First-principles data

With r2SCAN+rVV10, we obtain for a slab model of the orthorhombic Pca21 Hf<sub>0.5</sub>Zr<sub>0.5</sub>O<sub>2</sub> (010) surface (free-standing, 6 cation layers) (polar axis c, Hf and Zr in alternate planes, 2×1 cell, bare, doped with 1 Ti for Hf per 53 Å² cell, dopants in the middle layers) (remark: not checked against measurements) a layer-resolved mean bond-vector change on doping, cation layer 1 from either surface, face-averaged of 0.10 Å, a layer-resolved mean bond-vector change on doping, cation layer 2 from either surface, face-averaged of 0.18 Å and a layer-resolved mean bond-vector change on doping, cation layer 3 from either surface, face-averaged of 0.34 Å.
With r2SCAN+rVV10, we obtain for a freestanding (-111)-oriented monoclinic HfO<sub>2</sub> (P21/c) thin film with a thickness of 6 cation layers (unpassivated, 44 Å² surface cell containing 1 Ca_Hf and 1 oxygen vacancy, dopants mid-slab) (remark: not checked against measurements) a layer-resolved mean bond-vector change on doping, cation layer 1 from either surface, face-averaged of 0.06 Å, a layer-resolved mean bond-vector change on doping, cation layer 2 from either surface, face-averaged of 0.09 Å and a layer-resolved mean bond-vector change on doping, cation layer 3 from either surface, face-averaged of 0.27 Å.
Calculations on an unsupported ultrathin film of rutile-phase TiO<sub>2</sub> (P42/mnm) consisting of 6 cation planes parallel to (110) (p(2×1), clean surfaces, 2 substitutional Ga at Ti sites with 1 O vacancy per 38 Å² cell, dopants in the surface cation layer) with r2SCAN+rVV10 (remark: not checked against measurements) yield an average bond-vector change from doping in cation layer 1, counting from the doped side of 0.53 Å, an average bond-vector change from doping in cation layer 2, counting from the doped side of 0.06 Å, an average bond-vector change from doping in cation layer 3, counting from the doped side of 0.03 Å, an average bond-vector change from doping in cation layer 4, counting from the doped side of 0.01 Å, an average bond-vector change from doping in cation layer 5, counting from the doped side of 0.01 Å and an average bond-vector change from doping in cation layer 6, counting from the doped side of 0.00 Å.
With r2SCAN+rVV10, we obtain for a freestanding (-111)-oriented monoclinic Hf<sub>0.5</sub>Zr<sub>0.5</sub>O<sub>2</sub> (P21/c) thin film with a thickness of 6 cation layers (Ca-doped on Hf sites, 1 Ca and 1 O vacancy per 44 Å² cell, Hf and Zr alternating by plane, bare, dopants in the second cation layer) (remark: not checked against measurements; includes a move of the O vacancy to the surface) an average bond-vector change from doping in cation layer 1, counting from the doped side of 0.81 Å, an average bond-vector change from doping in cation layer 2, counting from the doped side of 0.38 Å, an average bond-vector change from doping in cation layer 3, counting from the doped side of 0.14 Å, an average bond-vector change from doping in cation layer 4, counting from the doped side of 0.07 Å, an average bond-vector change from doping in cation layer 5, counting from the doped side of 0.03 Å and an average bond-vector change from doping in cation layer 6, counting from the doped side of 0.02 Å.
Calculations on a slab model of the orthorhombic Pca21 ZrO<sub>2</sub> (111) surface (free-standing, 6 cation layers) (polar axis c, 1 × (OH⁻ on +P face, H⁺ on −P face) per 46 Å² cell, 2 Y on Zr sites and 1 O vacancy per cell, dopants in the outermost cation plane on the positive side) with r2SCAN+rVV10 (remark: not checked against measurements; includes a lasting rearrangement of the host) yield an average change in bond vectors upon doping, cation layer 1 counted from the polarization-positive face of 0.51 Å, an average change in bond vectors upon doping, cation layer 2 counted from the polarization-positive face of 0.12 Å, an average change in bond vectors upon doping, cation layer 3 counted from the polarization-positive face of 0.03 Å, an average change in bond vectors upon doping, cation layer 4 counted from the polarization-positive face of 0.01 Å, an average change in bond vectors upon doping, cation layer 5 counted from the polarization-positive face of 0.00 Å and an average change in bond vectors upon doping, cation layer 6 counted from the polarization-positive face of 0.00 Å.
Calculations on a free-standing (101) film of 6 cation layers cut from tetragonal (P42/nmc) HfO2 (indexed on a 3.6 × 3.6 × 5.2 Å cell, bare, doped with 2 Nd for Hf and 1 O vacancy per 45 Å² cell, dopants in the outermost cation layer) with r2SCAN+rVV10 (remark: not checked against measurements; the doped film is only metastable) yield an average bond-vector change from doping in cation layer 1, counting from the doped side of 0.44 Å, an average bond-vector change from doping in cation layer 2, counting from the doped side of 0.43 Å, an average bond-vector change from doping in cation layer 3, counting from the doped side of 0.11 Å, an average bond-vector change from doping in cation layer 4, counting from the doped side of 0.04 Å, an average bond-vector change from doping in cation layer 5, counting from the doped side of 0.01 Å and an average bond-vector change from doping in cation layer 6, counting from the doped side of 0.01 Å.
Calculations on an isolated slab with 6 metal-atom layers built from bulk P42/nmc ZrO<sub>2</sub> in the (101) orientation (Miller indices based on a 3.6 × 3.6 × 5.2 Å unit cell, unpassivated, 1 Be_Zr + 1 V_O per 45 Å² cell, Be in the surface cation layer) with r2SCAN+rVV10 (remark: not checked against measurements) yield an average bond-vector change from doping in cation layer 1, counting from the doped side of 0.77 Å, an average bond-vector change from doping in cation layer 2, counting from the doped side of 0.23 Å, an average bond-vector change from doping in cation layer 3, counting from the doped side of 0.05 Å, an average bond-vector change from doping in cation layer 4, counting from the doped side of 0.02 Å, an average bond-vector change from doping in cation layer 5, counting from the doped side of 0.02 Å and an average bond-vector change from doping in cation layer 6, counting from the doped side of 0.05 Å.
With r2SCAN+rVV10, we obtain for a slab model of the orthorhombic Pca21 ZrO<sub>2</sub> (100) surface (free-standing, 6 cation layers) (c-polar, 1×2 surface cell (51 Å²), clean faces, 1 Nb_Zr + 1 N_O, both at the outermost cation layer) (remark: not checked against measurements) an average bond-vector change from doping in cation layer 1, counting from the doped side of 0.11 Å, an average bond-vector change from doping in cation layer 2, counting from the doped side of 0.08 Å, an average bond-vector change from doping in cation layer 3, counting from the doped side of 0.03 Å, an average bond-vector change from doping in cation layer 4, counting from the doped side of 0.01 Å, an average bond-vector change from doping in cation layer 5, counting from the doped side of 0.01 Å and an average bond-vector change from doping in cation layer 6, counting from the doped side of 0.01 Å.
With r2SCAN+rVV10, we obtain for a freestanding (001)-oriented monoclinic Hf<sub>0.5</sub>Zr<sub>0.5</sub>O<sub>2</sub> (P21/c) thin film with a thickness of 6 cation layers (Hf/Zr planar ordering, 2×1 surface supercell, bare, 2 In_Hf and 1 V_O per 53 Å² cell, dopants in the second cation layer at the face that was at the lower vacuum level before doping) (remark: not checked against measurements; includes a lasting rearrangement of the host) a mean Δ bond vector, doped vs undoped, cation layer 1 from the face with the higher undoped vacuum level of 0.05 Å, a mean Δ bond vector, doped vs undoped, cation layer 2 from the face with the higher undoped vacuum level of 0.05 Å, a mean Δ bond vector, doped vs undoped, cation layer 3 from the face with the higher undoped vacuum level of 0.10 Å, a mean Δ bond vector, doped vs undoped, cation layer 4 from the face with the higher undoped vacuum level of 0.19 Å, a mean Δ bond vector, doped vs undoped, cation layer 5 from the face with the higher undoped vacuum level of 0.49 Å and a mean Δ bond vector, doped vs undoped, cation layer 6 from the face with the higher undoped vacuum level of 0.62 Å.
With r2SCAN+rVV10, we obtain for an isolated slab with 6 metal-atom layers built from bulk P42/nmc Hf<sub>0.5</sub>Zr<sub>0.5</sub>O<sub>2</sub> in the (101) orientation (indexed on a 3.6 × 3.6 × 5.2 Å cell, Hf and Zr in alternate planes, bare, doped with 1 La for Hf and 1 interstitial H per 45 Å² cell, dopants in the second cation layer) (remark: not checked against measurements; the doped film is only metastable) an average bond-vector change from doping in cation layer 1, counting from the doped side of 0.58 Å, an average bond-vector change from doping in cation layer 2, counting from the doped side of 0.46 Å, an average bond-vector change from doping in cation layer 3, counting from the doped side of 0.15 Å, an average bond-vector change from doping in cation layer 4, counting from the doped side of 0.04 Å, an average bond-vector change from doping in cation layer 5, counting from the doped side of 0.02 Å and an average bond-vector change from doping in cation layer 6, counting from the doped side of 0.01 Å.
With r2SCAN+rVV10, we obtain for a slab model of the orthorhombic Pca21 ZrO<sub>2</sub> (100) surface (free-standing, 6 cation layers) (polar axis along c, 1×2 supercell, clean surfaces, 2 Sc substituting for Zr in the second cation layer, 1 O vacancy, both per 51 Å² supercell) (remark: not checked against measurements; includes a move of the O vacancy to the surface) an average bond-vector change from doping in cation layer 1, counting from the doped side of 0.57 Å, an average bond-vector change from doping in cation layer 2, counting from the doped side of 0.38 Å, an average bond-vector change from doping in cation layer 3, counting from the doped side of 0.12 Å, an average bond-vector change from doping in cation layer 4, counting from the doped side of 0.04 Å, an average bond-vector change from doping in cation layer 5, counting from the doped side of 0.02 Å and an average bond-vector change from doping in cation layer 6, counting from the doped side of 0.01 Å.
With r2SCAN+rVV10, we obtain for an unsupported ultrathin film of rutile-phase SnO<sub>2</sub> (P42/mnm) consisting of 6 cation planes parallel to (110) (2×1 surface cell, unpassivated surfaces, 1 Zn_Sn and 1 V_O per 43 Å² supercell, dopants in the central layers of the slab) (remark: not checked against measurements) a layer-resolved mean bond-vector change on doping, cation layer 1 from either surface, face-averaged of 0.04 Å, a layer-resolved mean bond-vector change on doping, cation layer 2 from either surface, face-averaged of 0.06 Å and a layer-resolved mean bond-vector change on doping, cation layer 3 from either surface, face-averaged of 0.28 Å.
Calculations on an unsupported ultrathin film of rutile-phase SnO<sub>2</sub> (P42/mnm) consisting of 6 cation planes parallel to (110) (2×1 cell, bare, 2 In_Sn + 1 V_O per 43 Å² cell, dopants in the second cation layer) with r2SCAN+rVV10 (remark: not checked against measurements) yield an average bond-vector change from doping in cation layer 1, counting from the doped side of 0.18 Å, an average bond-vector change from doping in cation layer 2, counting from the doped side of 0.48 Å, an average bond-vector change from doping in cation layer 3, counting from the doped side of 0.05 Å, an average bond-vector change from doping in cation layer 4, counting from the doped side of 0.02 Å, an average bond-vector change from doping in cation layer 5, counting from the doped side of 0.01 Å and an average bond-vector change from doping in cation layer 6, counting from the doped side of 0.01 Å.
Calculations on an isolated slab with 6 metal-atom layers built from bulk P42/nmc HfO<sub>2</sub> in the (101) orientation (1 Mg on Hf sites and 1 O vacancy per 45 Å² cell, dopants in the innermost layers, clean surfaces, indices of the 3.6 × 3.6 × 5.2 Å bulk cell) with r2SCAN+rVV10 (remark: not checked against measurements; includes the doped film's leaving its phase) yield a layer-resolved mean bond-vector change on doping, cation layer 1 from either surface, face-averaged of 0.53 Å, a layer-resolved mean bond-vector change on doping, cation layer 2 from either surface, face-averaged of 0.55 Å and a layer-resolved mean bond-vector change on doping, cation layer 3 from either surface, face-averaged of 0.56 Å.
With r2SCAN+rVV10, we obtain for a slab model of the orthorhombic Pca21 Hf<sub>0.5</sub>Zr<sub>0.5</sub>O<sub>2</sub> (001) surface (free-standing, 6 cation layers) (P along c, Hf and Zr in alternate planes, 1×2 periodicity, 2 OH⁻ on the positive polar surface and 2 H⁺ on the negative polar surface, doping 2 Dy_Hf and 1 V_O per 53 Å², dopant sites in the central layers) (remark: not checked against measurements; includes the doped film's leaving its phase; includes a move of the O vacancy to the surface) an average change in bond vectors upon doping, cation layer 1 counted from the polarization-positive face of 0.34 Å, an average change in bond vectors upon doping, cation layer 2 counted from the polarization-positive face of 0.43 Å, an average change in bond vectors upon doping, cation layer 3 counted from the polarization-positive face of 0.52 Å, an average change in bond vectors upon doping, cation layer 4 counted from the polarization-positive face of 0.60 Å, an average change in bond vectors upon doping, cation layer 5 counted from the polarization-positive face of 0.70 Å and an average change in bond vectors upon doping, cation layer 6 counted from the polarization-positive face of 0.80 Å.